At the RPBE ΔSCF on r2SCAN+rVV10 geometries level, a surface Ni atom (bonded to 8 Al and 6 Ni; 2.1 Å below the surface's top heavy atom; one of 8 alike) of bare NiAl(110) (remark: its lab check passed, but had no case like this) shows a core-level Ni 2p3/2 binding energy (from the Fermi level, calibrated to one measured line) of 852.82 eV and a core-level Ni 2p3/2 binding-energy shift (relative to the substrate's own line) of -0.05 eV.
According to PBEsol ΔSCF on r2SCAN+rVV10 geometries, a surface Ni atom (bonded to 5 Si, and to Ta of the adsorbate; level with the adsorbate-free surface's top heavy atom) beside intact adsorbed TaCl5 on pristine NiSi(010) in the Pnma setting with b as the smallest lattice parameter (coverage 0.89 per nm²) (remark: its lab check passed, but had no case like this; the thin slab distorts; the surface is metastable, as it has a lower form; its calibration, in a metal, may not carry over; at best metastable, as a reacted form is lower) has a core-level Ni 2p3/2 binding energy (from the Fermi level, calibrated to one measured line) of 853.52 eV.